DFT results

1. CaC18 (P-62m): r2SCAN+rVV10 wavelength (dip in reflectance) 460 nm, reflectance (dip in reflectance) 14 %
2. orthorhombic Ga9Ir2Mg3 (Immm): DFT-r2SCAN wavelength (dip in reflectance) 480 nm, reflectance (dip in reflectance) 57 %
3. Ba2CuN2 (I4/mmm): DFT-r2SCAN wavelength (dip in reflectance) 630 nm, reflectance (dip in reflectance) 15 %
4. tetragonal Ba2IrNSb (P4/mmm): r2SCAN+rVV10 wavelength (dip in reflectance) 510 nm, reflectance (dip in reflectance) 31 %
5. AgAu7 (Fm-3m): DFT-r2SCAN wavelength (dip in reflectance) 440 nm, reflectance (dip in reflectance) 38 %
6. Ba2Zn3InAl4 (P-4m2): DFT-r2SCAN wavelength (dip in reflectance) 520 nm, reflectance (dip in reflectance) 53 %
7. monoclinic Co2SeTe3 (C2/m): r2SCAN+rVV10 wavelength (dip in reflectance) 690 nm, reflectance (dip in reflectance) 49 %
8. Sc2ZrSn (P4/mmm): DFT-r2SCAN wavelength (dip in reflectance) 610 nm, reflectance (dip in reflectance) 41 %
9. hexagonal C3Nb4Zn (P63/mmc): DFT-r2SCAN wavelength (dip in reflectance) 670 nm, reflectance (dip in reflectance) 54 %
10. tetragonal Ir2LaSc2 (I4/mmm): DFT-r2SCAN wavelength (dip in reflectance) 590 nm, reflectance (dip in reflectance) 42 %
11. CaGaSi (P63/mmc): DFT-r2SCAN wavelength (dip in reflectance) 740 nm, reflectance (dip in reflectance) 31 %
12. PrPdSn (P-62m): DFT-r2SCAN wavelength (dip in reflectance) 520 nm, reflectance (dip in reflectance) 46 %